Crystal & Space group & Method & ΔH$_f$ [eV/atom] \\
\hline
Re-Fe-Al-Ga compound Re$_3$Fe$_3$AlGa & Fmmm & DFT (r2SCAN) & 0.03 \\